DFT results

Task: estimate the DFT-PBE result for GeNi2Si(0 1 0) surface in Pmc21 (5.6 Å film) (remark: doubtful: it includes the strain energy of another functional's geometry).
Answer: surface energy per unit area 2.04 J m-2

Task: estimate the PBE+U+D3(BJ)-ATM result for a neutral Sc vacancy in scandium copper aluminum oxide (ScCu2AlO4) in P-3m1 (32-atom cell).
Answer: total spin magnetic moment of the cell 3 μB and maximum local spin moment 0.266 μB

Task: estimate the DFT-PBEsol result for the (1 0 0) facet of Au-Cu-In compound AuCuIn4 in I422 (13.6 Å film).
Answer: ⟨d_NN⟩ 2.748 Å, slab thickness d between the centres of the outermost atoms 12.28 Å and shortest nearest-neighbor distance 2.654 Å

Task: estimate the DFT-PBEsol result for the Nb-Cu compound NbCu in P63/mmc (remark: doubtful).
Answer: DOS within ~0.2 eV of E_F 0.603 states/eV per atom and average Fermi velocity 2.844 10⁵ m/s